Relaxed structures from a DFT study of N on O's site near the interface of amorphous Al2O3 on amorphous InGa3Zn2O8

They can include metastable forms and reference structures, such as a clean host or a free molecule. Learned potentials proposed many of the starting structures, and made any amorphous part.

A periodic cell (Al104Ga60In20NO315Zn40, charge +3, net moment 2 μB), relaxed in HSE06:
540
Lattice="11 11 0 -11 11 0 0 0 25.3497" pbc="T T T"
O -3.138 9.355 0.215
O 7.83 9.365 0.204
Ga -2.659 14.921 0.178
Ga -2.669 3.945 0.251
O 0.286 9.891 0.285
O 0.264 20.91 0.258
In 2.522 3.895 0.375
In 2.512 14.901 0.425
O 5.547 7.174 0.546
Zn 7.453 11.293 0.641
O -5.393 7.192 0.689
Zn -3.492 11.289 0.685
Zn -7.423 11.685 0.676
Zn 3.583 11.694 0.713
Ga -1.417 9.087 0.914
Ga -5.46 16.234 0.926
Ga 5.522 16.248 0.95
Ga -1.437 20.106 0.903
Ga 3.494 7.325 0.955
Ga 3.427 18.348 0.974
O 3.686 5.45 1.1
O -2.053 5.511 1.089
O -2.073 16.485 1.089
O 3.67 16.479 1.109
In -0.007 6.206 1.239
O 1.556 7.717 1.16
O -5.197 14.193 1.168
O 5.778 14.203 1.196
In -0.044 17.196 1.204
O 1.498 18.719 1.162
O -2.005 2.874 1.588
Zn -0.058 2.889 1.648
O -2.018 13.856 1.553
Zn -0.077 13.878 1.649
O 0.343 1.005 1.722
O -7.716 10.111 1.728
O 0.352 11.997 1.735
O -8.029 13.315 1.658
O 2.96 13.31 1.706
O 3.297 10.145 1.807
Zn -9.566 9.709 1.862
Zn 1.469 9.655 1.882
O -2.009 10.531 2.144
O 8.969 10.553 2.109
O -4.706 11.347 2.207
O 6.265 11.373 2.207
O 0.721 4.497 2.326
O -1.124 7.803 2.315
O 0.728 15.489 2.324
O -1.131 18.811 2.301
Ga -4.938 13.101 2.583
Ga 6.046 13.124 2.619
Zn -2.708 6.416 2.725
O -7.062 7.822 2.744
O 3.989 7.803 2.74
O -4.985 16.548 2.741
Zn -2.715 17.453 2.679
O -5.012 5.527 2.783
O 7.232 8.025 3.032
O -3.744 8.005 3.097
Ga -0.687 11.368 3.119
Ga 10.271 11.4 3.107
Zn -2.334 14.739 3.181
Zn -2.275 3.685 3.277
Ga -5.381 7.304 3.325
Ga 5.637 7.293 3.408
Ga -7.128 9.883 3.433
In 7.297 10.021 3.444
Ga -8.16 13.037 3.441
Ga 3.894 9.89 3.502
In -3.684 10.007 3.486
Ga 2.827 13.002 3.485
O 0.403 9.837 3.591
O 0.375 20.865 3.564
O -6.326 13.561 3.817
O 0.935 6.758 3.855
O -3.68 13.475 3.884
O 7.289 13.502 3.915
O 4.648 13.57 3.871
Zn -6.219 15.605 3.853
Zn 4.801 15.606 3.942
O 0.944 17.75 3.895
Ga -0.286 19.107 3.925
Ga 1.249 4.846 4.049
Ga -0.308 8.091 3.957
Ga 1.245 15.84 4.049
O -8.086 11.373 4.119
O -0.999 1.871 4.245
Zn 2.803 7.121 4.224
O 2.927 11.364 4.24
O -2.26 16.291 4.211
O -2.301 5.272 4.277
O -0.941 12.814 4.269
Zn 2.807 18.142 4.273
O -5.564 9.725 4.38
O 5.464 9.688 4.425
O 3.094 5.212 4.546
O 1.743 2.955 4.553
O 1.752 13.951 4.598
O 3.086 16.21 4.625
O 8.64 10.701 4.91
O -8.042 8.921 5.003
O 3.023 8.858 5.01
O -2.338 10.68 4.968
Zn 1.613 10.217 5.101
Zn -9.385 10.363 5.066
Ga -2.648 12.541 5.135
O 5.251 7.138 5.237
O -5.863 7.195 5.153
Ga 8.305 12.546 5.165
Ga -5.481 13.48 5.502
O -5.041 15.277 5.538
Ga 5.451 13.459 5.569
O -0.919 19.084 5.622
O -0.876 8.136 5.671
O 5.91 15.249 5.691
Zn -0.273 2.94 5.83
O 0.522 4.755 5.79
Zn -0.171 13.852 5.809
O 0.517 15.716 5.798
Ga -6.401 8.836 5.943
Ga 4.648 8.764 5.997
O 6.618 12.132 6.008
O -4.311 12.175 6.04
In -3.122 15.985 6.081
In -3.119 5.006 6.194
In 2.438 3.862 6.442
O -2.205 13.9 6.426
O -2.24 2.891 6.452
Zn 4.897 5.748 6.524
In 2.462 14.978 6.479
Zn 4.877 16.878 6.488
Zn -0.194 17.392 6.529
Zn -0.129 6.448 6.631
In 9.162 9.62 6.668
O -10.332 10.353 6.688
O -6.899 13.464 6.688
In -1.773 9.65 6.766
O 3.999 13.354 6.775
O 1.058 10.453 6.875
O -6.423 10.443 6.954
O 4.553 10.39 7.021
O 7.153 9.182 7.251
O -3.764 9.276 7.326
Ga 6.345 10.82 7.278
Ga -4.672 10.854 7.297
Zn 2.293 11.855 7.323
O 0.999 2.495 7.406
O -1.725 5.785 7.437
O 1.14 13.482 7.439
O -1.812 16.833 7.355
O 1.327 18.129 7.512
O 3.495 5.117 7.619
O 1.367 7.266 7.551
O -4.577 6.042 7.667
Zn -9.383 11.659 7.727
O 3.583 16.159 7.706
O 4.361 7.991 7.82
O -6.677 8.067 7.774
O -4.565 16.743 7.76
Ga 0.925 19.841 7.774
Ga 1.087 8.971 8.012
O 8.974 11.315 7.981
O -1.792 11.38 8.085
Ga -6.473 12.977 8.389
In -2.798 13.212 8.362
In 8.208 13.253 8.449
Ga 4.626 12.99 8.499
O -0.809 20.019 8.529
O -0.715 9.042 8.579
O -4.76 12.227 8.613
O 6.279 12.186 8.61
Zn 2.941 17.784 8.641
Zn 2.858 6.613 8.668
Ga 4.032 9.713 8.742
Ga -7.05 9.812 8.656
In 6.276 7.737 8.771
In -4.701 7.886 8.797
O -8.857 9.536 8.917
O -7.745 11.782 8.87
O 3.379 11.763 8.963
Ga 5.741 15.915 9.05
O -3.661 4.026 9.139
Zn -1.976 16.199 9.114
Ga 0.5 2.749 9.208
Zn -1.973 5.175 9.228
Ga 0.541 13.677 9.181
Ga -5.186 15.739 9.242
O 2.293 9.462 9.295
O -1.156 14.279 9.333
O -1.208 3.257 9.493
O -3.552 14.88 9.523
O 0.384 0.874 9.648
O -5.445 9.75 9.621
O -6.366 14.309 9.643
O 4.67 14.424 9.613
O 5.609 9.662 9.738
Ga 9.759 10.897 9.657
Ga -1.204 11.013 9.842
O 1.751 3.904 9.856
Ga -1.356 7.965 9.937
O -3.057 18.295 9.9
Ga -1.363 18.951 9.933
O -5.975 6.357 9.963
O -3.068 7.324 9.966
O 1.651 14.963 9.979
O 5.239 6.236 10.079
O 0.4 12.035 10.164
O -0.683 17.289 10.207
O -0.677 6.32 10.313
Zn -8.959 11.092 10.355
Zn 6.565 11.266 10.424
Zn 2.275 11.109 10.497
Zn -4.628 11.308 10.518
O 8.416 12.022 10.462
O -2.683 12.077 10.503
O 2.569 6.648 10.609
O 2.364 17.994 10.698
Ga 3.276 14.465 10.788
Ga 3.21 3.323 10.852
O -1.145 20.498 11.003
O -1.182 9.525 11.05
In 0.965 5.458 11.19
In 0.924 16.538 11.159
In -2.217 13.97 11.282
O -7.932 9.854 11.365
O 2.677 12.905 11.514
In -1.779 2.62 11.624
O -8.461 12.745 11.579
Zn -3.433 17.499 11.65
Zn -3.173 6.352 11.744
Ga 4.175 6.44 11.655
Ga 4.408 17.504 11.718
O 3.137 10.044 11.895
O 5.672 12.073 11.95
O 0.048 3.559 11.962
O 3.593 15.783 12.026
Ga 2.252 19.392 11.993
O -2.715 4.5 12.147
O 3.7 4.584 12.088
O -5.554 12.043 12.073
O -0.307 14.305 12.079
Ga 1.003 13.01 12.207
O -2.809 15.724 12.176
O -4.93 6.975 12.403
O 5.88 7.064 12.412
Zn 4.767 10.526 12.612
Zn -7.232 11.215 12.553
O -0.662 1.107 12.834
Ga 1.137 1.525 12.844
Ga -1.178 20.136 12.84
Ga -1.147 9.06 12.853
N 0.525 11.232 12.948
O -2.631 18.982 12.944
O -7.477 7.537 13.048
O -2.515 7.85 13.01
Ga 2.407 8.806 12.953
O 0.595 19.272 12.955
O 3.416 7.311 13.182
O 0.613 8.316 13.188
O 0.52 16.552 13.198
O 0.708 5.608 13.303
O -2.737 12.758 13.45
Ga 6.264 12.948 13.406
O -8.975 11.04 13.54
Ga -4.606 12.733 13.461
Ga -4.285 8.249 13.588
Ga 6.639 8.194 13.624
O 8.097 13.159 13.635
O 6.046 14.735 13.649
Al 0.088 4.032 13.677
O -4.797 14.567 13.719
Zn 4.184 15.215 13.738
Al -3.11 4.135 13.829
O 6.19 10.008 13.847
O 1.304 10.857 13.808
Zn -6.686 15.164 13.809
Al -3.181 15.329 13.831
O -4.471 10.034 13.878
O 1.236 13.696 13.895
Al 0.01 14.99 13.85
O 1.282 2.819 14.107
Al 0.636 17.984 14.214
Al 0.715 6.951 14.368
O 9.682 10.048 14.432
O -1.355 10.075 14.398
O -1.41 4.069 14.614
Ga 9.427 11.968 14.569
O -1.601 14.985 14.61
O 3.067 9.209 14.748
O -3.494 5.601 14.83
Ga -1.741 11.899 14.793
O -3.539 16.761 14.81
Al -7.277 7.495 14.884
O 4.2 16.705 15.046
O 4.234 5.687 15.148
Al 3.717 7.479 15.057
O 5.449 12.417 15.059
O -5.204 7.602 15.152
O 5.741 7.644 15.209
O -7.613 9.285 15.165
Al -8.956 10.459 15.183
O -5.42 12.352 15.152
O 2.041 17.744 15.184
O -0.706 7.239 15.33
O -0.713 18.271 15.291
O 2.059 6.705 15.434
Al -4.592 10.79 15.427
Al 6.291 10.88 15.414
O 3.246 14.432 15.424
O 3.372 3.392 15.472
Al 2.06 10.33 15.631
Al -5.121 5.79 15.654
Al 1.446 13.499 15.679
O 0.75 15.251 15.72
Al -5.117 16.816 15.74
Al -2.247 6.464 15.807
Al -1.096 8.961 15.808
O -0.504 12.888 15.837
Al 2.493 16.103 15.804
Al -2.259 17.535 15.823
O -0.485 1.881 15.89
Al 1.413 2.46 15.867
Al 2.589 5.022 15.913
O 7.941 11.352 15.876
Al -1.025 20.01 15.921
O 2.302 12.003 15.985
O 0.681 20.65 16.037
O -2.992 11.281 16.062
O -8.696 11.948 16.066
Al 4.744 13.726 16.148
O -2.713 19.274 16.129
O 0.884 4.223 16.16
O -2.705 8.218 16.154
O 0.521 9.636 16.212
Al -6.17 13.669 16.196
Al -1.15 3.548 16.404
Al -1.2 14.537 16.393
O -5.122 15.115 16.51
O 5.811 15.119 16.492
O -5.279 9.747 16.623
O 5.61 9.792 16.607
Al -4.372 8.195 16.813
Al 6.63 8.266 16.76
Al -6.94 9.302 16.833
O 8.127 13.841 16.936
O -2.013 16.146 16.931
O -1.978 5.143 16.975
O -6.988 7.574 16.992
O -2.863 13.796 17.011
O 3.965 7.688 17.055
O -4.253 6.352 17.204
O -4.254 17.412 17.221
Al -3.653 4.373 17.38
O 2.786 10.154 17.38
Al -3.629 15.339 17.416
Al 7.995 12.176 17.466
O 2.554 16.257 17.549
Al 4.263 9.306 17.637
Al -3.012 12.159 17.609
O 4.345 12.935 17.637
O 2.712 5.205 17.661
O -8.116 10.182 17.66
O -6.615 12.909 17.682
O 1.566 13.582 17.722
O 1.593 2.484 17.83
Al 1.15 20.603 17.783
Al 1.011 9.562 17.947
Al -8.258 12.006 17.936
Al 2.687 12.081 17.885
Al 2.859 17.912 18.135
O -0.754 20.1 18.115
O -0.634 3.439 18.231
Al 1.214 4.299 18.242
Al 2.825 6.875 18.153
O -0.625 14.468 18.19
O 1.435 18.931 18.224
O 1.449 7.926 18.343
O -0.726 9.084 18.415
O -4.421 11.546 18.428
O 6.583 11.582 18.357
O 9.428 11.81 18.433
Al 1.235 15.318 18.372
O -4.085 8.481 18.548
O 6.855 8.534 18.504
O -1.555 11.813 18.535
Al -0.016 1.783 18.574
O 0.19 5.721 18.597
O -10.087 11.166 18.624
O 0.982 11.238 18.594
Al -0.015 12.811 18.555
O 0.167 16.719 18.585
Al -1.458 5.016 18.971
Al -3.696 6.77 18.988
Al -1.476 16.054 18.978
Al -3.693 17.821 18.957
Al -0.195 18.431 18.965
O -3.452 4.715 19.107
O -1.959 6.793 19.142
Al -0.228 7.396 19.068
O -3.422 15.753 19.109
O -1.953 17.855 19.076
Al -5.813 12.489 19.245
Al 5.195 12.513 19.196
Al 9.578 10.283 19.336
O 4.624 9.346 19.39
Al -4.579 9.956 19.543
Al -1.484 10.283 19.466
O -6.285 9.317 19.589
Al 6.464 9.994 19.556
O 3.429 11.871 19.59
O -7.559 11.903 19.683
O 3.512 17.744 19.739
O 3.545 6.766 19.758
O 1.923 4.241 20.05
O -5.002 6.377 20.118
O 6.035 6.404 20.115
O -4.942 13.842 20.136
O 1.958 15.241 20.066
O 8.094 10.211 20.229
O 6.019 13.811 20.186
O 0.522 1.873 20.284
O -2.968 10.154 20.304
O 0.556 12.925 20.254
Al -9.938 11.13 20.497
Al 1.054 11.189 20.518
Al -4.792 15.639 20.533
Al 6.191 15.621 20.539
Al -6.064 7.792 20.576
Al 4.934 7.765 20.569
O -8.838 9.717 20.613
O 2.13 9.748 20.561
O 5.645 11.362 20.598
O -1.124 4.684 20.699
Al -7.162 10.433 20.69
Al 3.829 10.464 20.704
O -5.284 11.402 20.685
O -1.144 15.686 20.686
O 0.243 18.473 20.679
Al 3.014 5.444 20.795
O 0.219 7.444 20.777
Al 3.012 16.483 20.836
O -0.476 21.3 20.79
O -0.492 10.395 20.863
Al 1.396 3.016 21.222
O 6.299 8.814 21.189
O 4.437 4.528 21.344
Al 1.384 14.047 21.261
O -4.675 8.662 21.423
O 4.429 15.567 21.393
Al 1.776 8.152 21.534
Al -4.348 12.745 21.491
Al 1.775 19.141 21.538
Al 0.163 5.761 21.589
Al 6.644 12.679 21.553
Al 0.11 16.818 21.555
O 3.695 8.331 21.795
O 1.941 6.271 21.924
O -7.335 8.168 21.854
Al -3.308 9.559 21.934
Al 7.678 9.663 21.869
O 1.869 17.248 21.928
O -3.757 4.869 22.034
O -2.673 13.311 21.964
O 8.317 13.365 21.95
O -3.742 15.837 22.017
Al -2.094 4.201 22.099
Al -2.069 15.166 22.132
O -8.239 13.408 22.231
O -9.93 11.389 22.292
O 1.089 11.43 22.307
O 2.752 13.457 22.26
O 0.569 4.004 22.397
O 0.493 15.001 22.396
O -7.041 10.886 22.508
O 3.945 10.957 22.498
Al -0.294 10.189 22.643
Al -6.793 14.333 22.63
Al -0.321 21.201 22.602
O -1.816 9.019 22.734
O 7.056 11.14 22.732
Al 4.206 14.373 22.673
O -1.875 20.098 22.726
O -5.309 13.397 22.839
O -1.15 17.041 22.776
O -1.119 5.921 22.862
O -3.816 11.09 22.863
O 5.674 13.418 22.865
O 0.912 8.844 23.043
Al -8.455 11.802 23.045
O 0.852 19.818 23.032
O 5.107 6.473 23.148
Al 2.544 11.856 23.082
Al -4.373 5.77 23.432
O -5.937 6.397 23.404
Al 4.271 7.944 23.412
Al -4.367 16.776 23.389
Al -6.73 7.913 23.462
Al -5.561 10.814 23.513
Al 5.423 10.854 23.504
Al -2.475 12.363 23.471
Al -1.683 18.496 23.524
Al -1.661 7.43 23.555
Al 8.741 12.737 23.565
O -1.676 3.583 23.908
O -0.986 11.466 23.902
O 10.038 11.557 23.898
O -1.686 14.736 23.914
O -3.374 18.141 23.95
O -3.355 7.116 23.991
O 5.498 9.15 23.993
Al 0.091 4.005 24.052
O -5.512 9.128 24.069
Al 0.076 14.966 24.066
O -6.895 14.479 24.386
O 4.089 14.465 24.433
O 2.98 8.028 24.597
O -8.047 8.052 24.624
O -8.852 11.565 24.703
O 2.156 11.553 24.731
O -4.305 4.601 24.822
Al 1.146 8.391 24.777
Al -5.252 13.574 24.75
Al 5.746 13.582 24.775
O -4.33 15.617 24.785
Al 1.11 19.405 24.772
O -5.827 11.843 24.917
O 5.179 11.839 24.942
O -3.435 12.913 24.858
O 7.556 12.935 24.872
O 0.964 5.182 25
O -0.643 7.703 24.983
Al -4.348 8.19 25.037
Al 6.639 8.21 24.988
O 0.956 16.151 25.005
O -0.69 18.726 24.979
O 0.587 2.632 25.058
O 0.567 13.593 25.059
Al 0.445 0.774 25.22
Al 0.443 11.751 25.241
